Simulation summary

Crystal; System; Functional; Remark; Result
SiH3CH3 adsorbed on Si-terminated tetragonal WSi2(112) precovered with 12.9 O per nm²; 1.24 nm² cell; rev-vdW-DF2; "the surface itself rearranges; may include a further rebuilding of the surface"; "Bader charge on the adsorbate (net) 0.06 e; change in work function due to adsorption -0.74 eV; top harmonic vibrational frequency of the adsorbed species 3038 cm⁻¹"
pyridine adsorbed on clean NiO(100); coverage 0.73 per nm², intact; r²SCAN+rVV10; no Hubbard U; "Bader charge on the adsorbate (net, positive for electron loss) 0.06 e; vacuum level shift upon adsorption -0.90 eV; absolute value of the Hirshfeld magnetic moment on the adsorbate 0.03 μB"
acetylacetone (enol) adsorbed on Si(111), with one F on each top Si atom; coverage 0.87 per nm², intact; r²SCAN+rVV10; an idealized termination; "Bader charge on the adsorbate (net, positive for electron loss) 0.03 e; vacuum level shift upon adsorption -0.82 eV"
HNMe2 adsorbed on bare Au(111); coverage 0.86 per nm², intact; r²SCAN+rVV10; the real surface's reconstruction is left out; "Bader charge on the adsorbate (net, positive for electron loss) 0.17 e; adsorbate-induced work function change -0.94 eV"
Ir(MeCp)(chd) adsorbed on Ir(211) precovered with 5.5 H per nm²; 1.82 nm² cell, chd: 1,3-cyclohexadiene; rev-vdW-DF2; an adsorbate's ring lies on the surface, and has nearly left its metal; "Bader charge on the adsorbate (net) -0.17 e; change in work function due to adsorption -1.13 eV; top harmonic vibrational frequency of the adsorbed species 3076 cm⁻¹"
H* on Al/Co-terminated CoAl(110) with 7.7 CH3* per nm²; 0.91 nm² cell; rev-vdW-DF2; -; "Bader charge on the adsorbate (net) -0.47 e; change in work function due to adsorption -0.06 eV; top harmonic vibrational frequency of the adsorbed species 1236 cm⁻¹"
SiBrI2 on the Sc/Si-terminated ScSi(010) surface (c < a < b setting); -; rev-vdW-DF2; some starts fell apart, so it may be short-lived; "Bader charge on the adsorbate (net) -1.07 e; adsorption-induced work function change at a coverage of one adsorbate per 1.16 nm² 1.12 eV; top harmonic vibrational frequency of the adsorbed species 336 cm⁻¹"
adsorbed MoCl5 on hydroxylated bixbyite-type Y2O3(111), 3.1 bridging OH/nm²; coverage 0.52 per nm², intact; r²SCAN+rVV10; "at best metastable, as a reacted form is lower in r2SCAN+rVV10; a bond of the surface opens"; "Bader charge on the adsorbate (net, positive for electron loss) -0.64 e; vacuum level shift upon adsorption 1.28 eV; absolute value of the Hirshfeld magnetic moment on the adsorbate 1.02 μB"